{"compound": "hexagonal IrMo", "space_group": "P-6m2, No. 187", "system": "(11-20) surface plane, 9.6 Å thick", "method": "PBEsol", "workfunction [eV]": 4.59}
{"compound": "Al3La", "system": "film with its surfaces parallel to the (0001) planes, approx. thickness 9 Å, Au instead of the outermost Al", "method": "HSE06", "remark": "doubtful: this k-mesh is coarse for a metal", "workfunction [eV]": 3.54}
{"compound": "orthorhombic ordered Mg0.25Cd0.25Zn0.5O", "space_group": "Amm2, No. 38", "system": "(010) surface plane, 4.0 Å thick", "method": "revTPSS", "workfunction [eV]": 5.54}
{"compound": "HfSeTe", "system": "two-dimensional (2D) nanosheet", "method": "PBEsol", "workfunction [eV]": 4.82}
{"compound": "HfTiS2Se2", "space_group": "Pm", "system": "sheet, 2 layers", "method": "LDA", "workfunction [eV]": 5.63}
{"compound": "L12 ZrIr3", "space_group": "Pm-3m", "system": "(111) surface, 13.8 Å film", "method": "PBE", "workfunction [eV]": 4.68}
{"compound": "Al2CuIr", "system": "film with its surfaces parallel to the (110) planes, approx. thickness 8 Å, Ga instead of the outermost Al", "method": "PBEsol", "workfunction [eV]": 4.81}
{"compound": "monoclinic CGe3Si3Sn", "space_group": "Cm, No. 8", "system": "(010) surface plane, 11.4 Å thick", "method": "vdW-DF", "workfunction [eV]": 4.22}
{"compound": "hexagonal CGePb2", "space_group": "P6_3mc, No. 186", "system": "(10-10) surface plane, 3.6 Å thick", "method": "PBE", "workfunction [eV]": 4.15}
{"compound": "MnP-type NiSi", "space_group": "Pnma", "system": "(100) surface, 10.3 Å film", "method": "PBEsol", "workfunction [eV]": 4.89, "measured": "NiSi (Pnma): work function = 4.84 eV (approximate value)"}
{"compound": "Li3LaBi2", "system": "(10-10) film, about 12 Å thick", "method": "MS2", "remark": "doubtful", "workfunction [eV]": 3.70}
{"compound": "GeSSe", "space_group": "P3m1", "system": "sheet, 4 layers", "method": "PBE+D3(BJ)", "remark": "doubtful", "workfunction [eV]": 5.97}
{"compound": "Sb", "system": "film with its surfaces parallel to the (0001) planes, approx. thickness 15 Å, Ge instead of the outermost Sb", "method": "PBEsol", "workfunction [eV]": 4.66}
{"compound": "GeLaPt2Si", "system": "film with its surfaces parallel to the (010) planes, t_film ≈ 11 Å, surface ∥ parent {100}_tet", "method": "r2SCAN+SOC", "workfunction [eV]": 4.07}
{"compound": "hexagonal HfN", "space_group": "P6_3/mmc, No. 194", "system": "(10-10) surface plane, 10.9 Å thick", "method": "PBEsol", "workfunction [eV]": 3.17, "measured": "HfN (Fm-3m): work function = 3.7 eV"}
{"compound": "cubic Ni2Si", "space_group": "Fm-3m, No. 225", "system": "(110) surface plane, 9.4 Å thick", "method": "r2SCAN", "workfunction [eV]": 4.95, "measured": "Ni2Si (Pnma): work function = 4.94 eV"}
{"compound": "cubic MnSe2", "space_group": "Pa-3, No. 205", "system": "(001) surface plane, 11.6 Å thick", "method": "LDA", "remark": "not the ground state", "workfunction [eV]": 4.96}
{"compound": "HfSnSe2Te2", "space_group": "Pm", "system": "sheet, 1 layer", "method": "optB88-vdW", "remark": "doubtful", "workfunction [eV]": 5.29}
{"compound": "CoSi2", "system": "film with its surfaces parallel to the (111) planes, thickness: approx. 9 Å", "method": "PBE", "workfunction [eV]": 5.17}
{"compound": "orthorhombic ordered NbAs0.5P0.5", "space_group": "Imm2, No. 44", "system": "(010) surface plane, 6.8 Å thick", "method": "revPBE+SOC", "workfunction [eV]": 4.49}
{"compound": "trigonal SSeTi", "space_group": "P3m1, No. 156", "system": "two-dimensional (2D) nanosheet, 4 ML", "method": "PBE+D3(BJ)", "remark": "doubtful", "workfunction [eV]": 5.39}
{"compound": "hexagonal GaMgY", "space_group": "P-62m, No. 189", "system": "(10-10) surface plane, 12.3 Å thick", "method": "r2SCAN", "workfunction [eV]": 3.27}
{"compound": "tetragonal SiZr3", "space_group": "P4_2/n, No. 86", "system": "(100) surface plane, 10.9 Å thick", "method": "r2SCAN+D3(BJ)", "workfunction [eV]": 3.48}
{"compound": "monoclinic Mo3TaW", "space_group": "Cm, No. 8", "system": "(010) surface plane, 4.5 Å thick", "method": "PBEsol", "workfunction [eV]": 4.56}